hexagonal CaGaSn(101̄0) in #194, 0.5 Ca (out of 2 Ca) termination above Ga (out of GaSn), Sn (out of GaSn), 1.5 Ca (out of 2 Ca) and GaSn
functional: r2SCAN
direction-averaged surface stress (tensile positive): 1.0 N/m

BaYAuTeSe2 in Cmcm, (001) surface, ending in half a plane of BaAuTe over Se, from the bulk band edges
functional: r2SCAN+rVV10
ionization potential (IP): 4.92 eV

trigonal Eu₃Cu₂Zn₂P₄(101̄1) in #164, Eu (out of EuP) termination above Cu, P (out of EuP) and P
functional: r2SCAN
work function Φ: 2.73 eV

monoclinic HfZrO₄ in #7, La substituting for Hf adjacent to La substituting for Zr, ordered arrangement of the alloy atoms
functional: r2SCAN
remark: the host may rearrange around La_Hf–La_Zr(+2); the host may rearrange around La_Hf–La_Zr(+1)
ε(+2/+1) − E_v: -0.04 eV

monoclinic BaSrAs₆(001) in #8, Ba termination above As and, on the other side, Sr termination above 3 As
functional: r2SCAN+rVV10
γ_avg: 0.52 J m-2
mean tensile surface stress averaged over in-plane directions: 0.0 N/m

Sn(S₀.₇₄₀₅Te₀.₂₅₉₅)₂ in #164, configurationally random alloy
functional: r2SCAN+rVV10
energy of mixing: 33.5 meV/atom
regular-solution coefficient of the mixing energy: 0.261 eV per shared site
ρ_calc: 4.93 g/cc
relative volume deviation from Vegard's law: 3.3 %

monoclinic C₅H₁₀ErNO₈(102̄) in #4, H (out of HO) termination above H, O (out of 3 O), H₂N (out of H₄NO), half a layer of C, CH, H, H (out of CHO), O (out of HO₂), HO (out of HO₂), CO (out of CHO), half a layer of C, H₂O (out of H₄NO), 2 O (out of 3 O), Er, C, O (out of HO) and HO, from the bulk band edges
functional: HSE06
remark: 4f levels left out
conduction band minimum below the vacuum level: 1.09 eV

Mg3CdTe4 in P-4m2, Co on Mg's site, site 2f at 0.5 0.5 0.25
functional: r2SCAN+rVV10 with HSE06 band edges
zero-phonon line for hole capture in charge state -1: 2.07 eV
reorganisation energy λ for hole capture by a centre of charge -1: 0.19 eV
mean phonon energy of the q → q + 1 hole-capture transition with q = -1: 22 meV
lower bound on the Huang–Rhys factor S for hole capture in charge state -1: 8.7
crossing-point barrier for nonradiative multiphonon hole capture by the center in charge state -1: 4.64 eV
peak emission energy E_em for hole capture at charge -1 (if radiative): 1.88 eV